Computed values

DFT-r2SCAN run on Ti3Nb2Mo [P21/m] (remark: +1.50 eV and +1.64 eV on other faces) finished: E_ads(H) − E_ads(OH) (r²SCAN) = 1.36 eV
DFT-r2SCAN run on HfTi3As2 [I4mm] finished: E_ads(H) − E_ads(OH) (r²SCAN) = 1.40 eV
DFT-r2SCAN run on tetragonal Zr5BN4 [I4/m, no. 87] (remark: +1.27 eV on another face) finished: E_ads(H) − E_ads(OH) (r²SCAN) = 1.06 eV